trigonal NaInBr<sub>4</sub> [P3m1, #156] by LDA+SOC -> formation energy -1.06 eV/atom
rhombohedral ZnTlGaO<sub>4</sub> [R3m, #160], -2% uniaxial strain along [11-20] by DFT-PBE -> calculated smallest direct gap 0.326 eV
HgZnS2 [P3m1], +1% biaxial strain in the (11-20) plane by DFT-PBEsol -> strain normal to the (11-20) plane -1.054 %
Sc2InN3 [P-3m1] by MACE-MPA-0 (machine-learned potential) -> volume 12.0 Å³/atom
rhombohedral B<sub>5</sub>P<sub>3</sub>Sb<sub>2</sub> [R3m, #160] by WC -> formation energy 0.02 eV/atom
hexagonal InGaSe<sub>3</sub> [P6<sub>3</sub>/mmc, #194] by MACE-MPA-0 (machine-learned potential) -> elastic constant C44 19.32 GPa
Ni2Cu3Al2 [R3m] by EAM (force field) (remark: doubtful: it relaxed to a cell whose proportions differ from the given one's by over 8%) -> volume 12.9 Å³/atom
MgLa2O4 [I4/mmm] by DFT-PBE -> hole mass (harmonic mean over directions) 1.838 m_e